Simulation summary

RhCaAs (space group P2_13), at a pressure of 6 GPa / DFT-LDA / density of electronic states g(E) within roughly 0.4 eV on either side of the Fermi level 0.329 states/eV per atom
PtCo3Nb4Si8 (space group I-42m) / N12 / density of electronic states g(E) within roughly 0.4 eV on either side of the Fermi level 0.567 states/eV per atom
In4Ti7 (space group R-3m) / DFT-LDA / density of electronic states g(E) within roughly 0.4 eV on either side of the Fermi level 1.360 states/eV per atom
CoMoGe (space group Pnma), in the unit cell of NbCoGe / DFT (r2SCAN) / density of electronic states g(E) within roughly 0.4 eV on either side of the Fermi level 0.826 states/eV per atom
In5H9 (space group I4mm) / MN15-L / density of electronic states g(E) within roughly 0.4 eV on either side of the Fermi level 0.188 states/eV per atom
Pd2AgCu3 (space group I4/mmm), I4/mmm order with 67% unlike pairs / DFT (PBEsol) / density of electronic states g(E) within roughly 0.4 eV on either side of the Fermi level 0.303 states/eV per atom / shear modulus (VRH average) 45.20 GPa / Hill Young's modulus EH 124.5 GPa / maximum phonon frequency at Γ (simulation cell) 232.6 cm-1 / relative energy vs. P4/mmm ordering -6.496 meV per atom / Poisson's ratio (Hill) 0.377
ordered Hf0.2Ti0.8SeTe (space group P3m1) / SCAN+rVV10 / density of electronic states g(E) within roughly 0.4 eV on either side of the Fermi level 0.425 states/eV per atom
Ir2Co8Ni (space group C2/m) / DFT (PBEsol) / density of electronic states g(E) within roughly 0.4 eV on either side of the Fermi level 1.352 states/eV per atom / spin polarization P close to the Fermi level -28.60 % / largest local magnetic moment (spin contribution) 1.667 μB
ordered Hf0.5Zr0.5Pt6In (space group I4/mmm), (110) in-plane biaxial strain of +3% / hybrid DFT (HSE06) / density of electronic states g(E) within roughly 0.4 eV on either side of the Fermi level 0.372 states/eV per atom / strain energy 18.99 meV per atom / average in-plane stress (tensile positive) 6.030 GPa
Zr2HfS2Te3Se (space group Cm), Cm ordering, 38% unlike pairs / rVV10 / density of electronic states g(E) within roughly 0.4 eV on either side of the Fermi level 0.276 states/eV per atom / E_rel (reference: Cm ordering, 44% unlike pairs) -9.599 meV per atom
InSbSeTe2 (space group R-3m), R-3m ordering, 0% unlike pairs / rev-vdW-DF2 (remark: doubtful) / density of electronic states g(E) within roughly 0.4 eV on either side of the Fermi level 0.363 states/eV per atom
Fe2BC3 (space group Fmm2), in the unit cell of Ru2BC3 / DFT (r2SCAN) / density of electronic states g(E) within roughly 0.4 eV on either side of the Fermi level 0.398 states/eV per atom / spin polarization P close to the Fermi level -65.94 % / largest local magnetic moment (spin contribution) 2.990 μB